DFT results

Crystal & Space group & Case & Theory & Lowest q = 0 optical phonon frequency ν_opt (minus sign if imaginary) [cm-1] \\
\hline
HgBaF4 & R-3m, #166 & - & PET-MAD-S 1.6 (machine-learned potential) & 46.63 \\
MoSSe & P-6m2, #187 & - & PET-OMAD-S+D3(BJ) (machine-learned potential) & 37.24 \\
Ga2BAs3 & Imm2, #44 & ε_biax = -2% in the (010) plane & DFT-PBE & 72.53 \\
TiSiO4 & Fmmm, #69 & - & rigid-ion Morse (force field) & -48.74 \\
PtYSb & F-43m, #216 & under biaxial strain of +2% in the (001) plane, other dimensions fixed & DFT-PBEsol & 115.8 \\
InTe & I4/mcm & +2% biaxial strain in the (001) plane & DFT (LDA) & -41.18 \\
In2GaAlO6 & P-6m2 & +2% biaxial strain in the (0001) plane, other dimensions held & DFT-PBE & 84.03 \\
PdIr2 & I4/mmm, #139 & - & DFT-PBEsol & 127.8 \\